First-principles data

SrCaLaBiO6 (Pc) by r2SCAN meta-GGA => E_form -2.6 eV atom⁻¹